DFT results

| Compound | Case | Functional | Remark | Result |
|---|---|---|---|---|
| pristine W(110) | reaction [C6H5N]H* + Hf(OiPr)4 → [C6H5N]Hf(OiPr)3* + iPrOH (Hf(OiPr)4 = tetraisopropoxohafnium) at a full inhibitor layer of aniline (bound by aniline → C6H6N* + ½ H2; 2.7 per nm²), surface cell area 1.48 nm², p = 10 Pa | transition-state theory on r2SCAN+rVV10 | not checked against measurements; an unconfirmed saddle; the separated products may be too high; with estimated vibrations | log10 of the net rate per site in s⁻¹, ignoring competing reactions (150 °C) -0.2; log10 of the net rate per site in s⁻¹, ignoring competing reactions (250 °C) -1.1; log10 of the net rate per site in s⁻¹, ignoring competing reactions (350 °C) -1.8 |
| amorphous HfO2 film surface with an areal OH density of 6.7/nm² | tris(cyclopentadienyl)lanthanum adsorbed on a full inhibitor layer of (dimethylamino)trimethylsilane (bound by SiMe3(NMe2) + H* → SiC3H9* + C2H7N; 2.5 per nm²), less one molecule per cell,, in-plane cell area 1.19 nm² | HSE06-D3(BJ)//r2SCAN+rVV10 | not checked against measurements; one patch of a glass that a learned potential made | molecular adsorption energy (negative if bound) -1.51 eV |
| clean TiN (100) facet | reaction Mo(CO)6 → Mo(CO)5* + CO* at a full inhibitor layer of 2,2,6,6-tetramethyl-3,5-heptanedione (enol) (bound by Hthd → C11H19O2* + ½ H2; 1.7 per nm²), in-plane cell area 1.78 nm² | r2SCAN+rVV10 | an unconfirmed saddle | reacting Mo-C distance at the transition state 2.50 Å; reacting Mo-Ti distance at the transition state 3.78 Å; reacting C-Ti distance at the transition state 2.42 Å |
| amorphous SiO2 film surface with an areal OH density of 4.1/nm² | Si(NCO)4 adsorbed on a full inhibitor layer of (dimethylamino)trimethylsilane (bound by SiMe3(NMe2) + H* → SiC3H9* + C2H7N; 2.8 per nm²), less one molecule per cell,, in-plane cell area 1.45 nm² | rev-vdW-DF2//r2SCAN+rVV10 | not checked against measurements; one patch of a glass that a learned potential made; the slab has a lower form | molecular adsorption energy (negative if bound) -0.74 eV |
| (2×2) oxygen-covered Ru(0001) surface (¼ ML in threefold hcp sites) | reaction Hf(MeCp)2Me(OMe) → Hf(MeCp)2Me* + OMe* (Hf(MeCp)2Me(OMe) = methoxo(methyl)bis(methylcyclopentadienyl)hafnium), surface cell area 1.01 nm², p = 10 Pa | transition-state theory on r2SCAN+rVV10 | this method missed its lab check on sticking probabilities; a lower path may exist; crowded by its periodic images; with estimated vibrations | log10 of the prefactor of the reaction from the adsorbed state in s⁻¹ (250 °C) 13.4; log10 of the rate constant of the reaction from the adsorbed state in s⁻¹ (250 °C) 7.3 |
| pristine Cu(111) | reaction [C3H2N2]H* + Ru(EtCp)2 → [C3H2N2]Ru(EtCp)* + EtCpH (Ru(EtCp)2 = bis(ethylcyclopentadienyl)ruthenium) at a full inhibitor layer of imidazole (bound by imidazole → C3H3N2* + ½ H2; 6.1 per nm²), less one molecule per cell,, surface cell area 1.48 nm², p = 10 Pa | transition-state theory on rev-vdW-DF2//r2SCAN+rVV10 | not checked against measurements; a higher saddle may lie on the way; a spectator ligand has slipped on or left its metal; an unconfirmed saddle; the separated products may be too high; with estimated vibrations | log10 of the net rate per site in s⁻¹, ignoring competing reactions (150 °C) -36.7; log10 of the net rate per site in s⁻¹, ignoring competing reactions (250 °C) -29.8; log10 of the net rate per site in s⁻¹, ignoring competing reactions (350 °C) -25.1 |